| Formula | Case | Method | Remark | Result |
|---|---|---|---|---|
| clean W(110) surface | WCl5 adsorbed, in-plane cell area 1.13 nm² | transition-state theory on rev-vdW-DF2//r2SCAN+rVV10 | this method missed its lab check on desorption; a lower, reacted state exists | Arrhenius desorption activation energy of the intact molecule at 250 °C 5.55 eV; log10 of the rate constant for non-dissociative desorption in s⁻¹ at 150 °C -47.7; log10 of the rate constant for non-dissociative desorption in s⁻¹ at 250 °C -35.1; log10 of the rate constant for non-dissociative desorption in s⁻¹ at 350 °C -26.5; log10 of the rate constant for non-dissociative desorption in s⁻¹ at 450 °C -20.3 |
| amorphous SiO2 with 4.1×10¹⁴ OH/cm² | Mo(CO)6 adsorbed on a full inhibitor layer of CF3COOH (bound by CF3COOH + OH* → C2O2F3* + H2O; 3.4 per nm²), less one molecule per cell,, in-plane cell area 1.45 nm² | transition-state theory on optB88-vdW//r2SCAN+rVV10 | not checked against measurements; one patch of a glass that a learned potential made; the slab has a lower form; with estimated vibrations | Arrhenius desorption activation energy of the intact molecule at 250 °C 0.70 eV; log10 of the rate constant for non-dissociative desorption in s⁻¹ at 150 °C 8.0; log10 of the rate constant for non-dissociative desorption in s⁻¹ at 250 °C 9.7; log10 of the rate constant for non-dissociative desorption in s⁻¹ at 350 °C 10.7 |
| bare Mo(110) | bis(acetylacetonato)dioxomolybdenum adsorbed on a full inhibitor layer of bis(dimethylamino)dimethylsilane (bound by SiMe2(NMe2)2 → SiC6H17N2* + ½ H2; 2.0 per nm²), less one molecule per cell,, 1.54 nm² cell | transition-state theory on r2SCAN+rVV10 | not checked against measurements; with estimated vibrations | Arrhenius desorption activation energy of the intact molecule at 250 °C 5.85 eV; log₁₀ of the Arrhenius prefactor for desorption of the intact molecule, in s⁻¹, at 250 °C 22.2; log10 of the rate constant for non-dissociative desorption in s⁻¹ at 150 °C -47.4; log10 of the rate constant for non-dissociative desorption in s⁻¹ at 250 °C -34.1; log10 of the rate constant for non-dissociative desorption in s⁻¹ at 350 °C -25.1 |
| amorphous HfO2 with 6.7×10¹⁴ OH/cm² | H2O adsorbed on a full inhibitor layer of hexamethyldisilazane (bound by SiMe3(NHSiMe3) + H* → SiC3H9* + SiC3H11N; 2.5 per nm²), in-plane cell area 1.19 nm² | transition-state theory on rev-vdW-DF2//r2SCAN+rVV10 | r2SCAN+rVV10 missed its lab check on layers' densities and losses; one patch of a glass that a learned potential made | Arrhenius desorption activation energy of the intact molecule at 250 °C 0.75 eV; log10 of the rate constant for non-dissociative desorption in s⁻¹ at 150 °C 7.6; log10 of the rate constant for non-dissociative desorption in s⁻¹ at 250 °C 9.3; log10 of the rate constant for non-dissociative desorption in s⁻¹ at 350 °C 10.5; log10 of the rate constant for non-dissociative desorption in s⁻¹ at 450 °C 11.3 |
| clean Ru(0001) surface | HfCl4 adsorbed on a full inhibitor layer of butanal (bound by butanal → C4H7O* + ½ H2; 3.8 per nm²), less one molecule per cell,, in-plane cell area 1.57 nm² | transition-state theory on rev-vdW-DF2//r2SCAN+rVV10 | not checked against measurements; the inhibitors move aside, over an unknown barrier; with estimated vibrations | Arrhenius desorption activation energy of the intact molecule at 250 °C 2.05 eV; log10 of the rate constant for non-dissociative desorption in s⁻¹ at 150 °C -6.8; log10 of the rate constant for non-dissociative desorption in s⁻¹ at 250 °C -2.1; log10 of the rate constant for non-dissociative desorption in s⁻¹ at 350 °C 1.0 |
| hydroxylated monoclinic ZrO2(-111) facet bearing 4.5 bridging OH groups per square nanometer | HfCl4 adsorbed on a full inhibitor layer of butanal (bound by butanal + H* → C4H9O*; 3.0 per nm²), in-plane cell area 1.33 nm² | transition-state theory on optB88-vdW//r2SCAN+rVV10 | not checked against measurements; with estimated vibrations | Arrhenius desorption activation energy of the intact molecule at 250 °C 1.43 eV; log10 of the rate constant for non-dissociative desorption in s⁻¹ at 150 °C 1.3; log10 of the rate constant for non-dissociative desorption in s⁻¹ at 250 °C 4.6; log10 of the rate constant for non-dissociative desorption in s⁻¹ at 350 °C 6.8 |
| bare Si(100), with buckled dimers (p(2×2)) | GeCl4 adsorbed, 1.18 nm² cell | transition-state theory on rev-vdW-DF2//r2SCAN+rVV10 | this method missed its lab check on desorption; a lower, reacted state exists | Arrhenius desorption activation energy of the intact molecule at 250 °C 0.35 eV; log10 of the rate constant for non-dissociative desorption in s⁻¹ at 150 °C 11.5; log10 of the rate constant for non-dissociative desorption in s⁻¹ at 250 °C 12.3; log10 of the rate constant for non-dissociative desorption in s⁻¹ at 350 °C 12.8 |
| TiN (100), bare | H2O adsorbed on a full inhibitor layer of acetylacetone (enol) (bound by Hacac → C5H7O2* + ½ H2; 3.4 per nm²), in-plane cell area 1.78 nm² | transition-state theory on r2SCAN+rVV10 | this method missed its lab check on layers' densities and losses | Arrhenius desorption activation energy of the intact molecule at 250 °C 1.07 eV; log₁₀ of the Arrhenius prefactor for desorption of the intact molecule, in s⁻¹, at 250 °C 16.9; log10 of the rate constant for non-dissociative desorption in s⁻¹ at 150 °C 4.2; log10 of the rate constant for non-dissociative desorption in s⁻¹ at 250 °C 6.7; log10 of the rate constant for non-dissociative desorption in s⁻¹ at 350 °C 8.3; log10 of the rate constant for non-dissociative desorption in s⁻¹ at 450 °C 9.5 |
| clean Cu(111) surface | HfCl4 adsorbed on a full inhibitor layer of pivalic acid (bound by tBuCOOH → C5H9O2* + ½ H2; 3.4 per nm²), less one molecule per cell,, in-plane cell area 1.48 nm² | transition-state theory on r2SCAN+rVV10 | not checked against measurements; the inhibitors move aside, over an unknown barrier; with estimated vibrations | Arrhenius desorption activation energy of the intact molecule at 250 °C 2.27 eV; log₁₀ of the Arrhenius prefactor for desorption of the intact molecule, in s⁻¹, at 250 °C 16.8; log10 of the rate constant for non-dissociative desorption in s⁻¹ at 150 °C -10.2; log10 of the rate constant for non-dissociative desorption in s⁻¹ at 250 °C -5.0; log10 of the rate constant for non-dissociative desorption in s⁻¹ at 350 °C -1.5 |
| amorphous Al2O3 with 7.2×10¹⁴ OH/cm² | bis(ethylcyclopentadienyl)ruthenium adsorbed on a full inhibitor layer of acetic acid (bound by AcOH + OH* → C2H3O2* + H2O; 5.4 per nm²), in-plane cell area 1.11 nm² | transition-state theory on optB88-vdW//r2SCAN+rVV10 | not checked against measurements; crowded by its periodic images; one patch of a glass that a learned potential made; the reference layer relaxed to a lower form; the slab has a lower form; with estimated vibrations | Arrhenius desorption activation energy of the intact molecule at 250 °C 0.94 eV; log10 of the rate constant for non-dissociative desorption in s⁻¹ at 150 °C 7.1; log10 of the rate constant for non-dissociative desorption in s⁻¹ at 250 °C 9.2; log10 of the rate constant for non-dissociative desorption in s⁻¹ at 350 °C 10.7 |
| hydroxylated rutile SnO2(110), with 4.7 terminal OH and 4.7 bridging OH per nm² | (dimethylamino)trimethylsilane adsorbed, in-plane cell area 1.29 nm² | transition-state theory on optB88-vdW//r2SCAN+rVV10 | not checked against measurements; a lower, reacted state exists; sensitive to the slab's thickness | Arrhenius desorption activation energy of the intact molecule at 250 °C 0.82 eV; log10 of the rate constant for non-dissociative desorption in s⁻¹ at 150 °C 8.0; log10 of the rate constant for non-dissociative desorption in s⁻¹ at 250 °C 9.8; log10 of the rate constant for non-dissociative desorption in s⁻¹ at 350 °C 11.1; log10 of the rate constant for non-dissociative desorption in s⁻¹ at 450 °C 12.0 |
| amorphous Si3N4 surface with 4.3 NH2 nm⁻² and 4.3 NH nm⁻² | (cyclopentadienyl)tris(dimethylamido)hafnium adsorbed on a full inhibitor layer of butanoic acid (bound by nPrCOOH + NH2* → C4H7O2* + NH3; 4.3 per nm²), in-plane cell area 1.16 nm² | transition-state theory on rev-vdW-DF2//r2SCAN+rVV10 | not checked against measurements; one patch of a glass that a learned potential made; the slab has a lower form; with estimated vibrations | Arrhenius desorption activation energy of the intact molecule at 250 °C 0.66 eV; log10 of the rate constant for non-dissociative desorption in s⁻¹ at 150 °C 11.2; log10 of the rate constant for non-dissociative desorption in s⁻¹ at 250 °C 12.7 |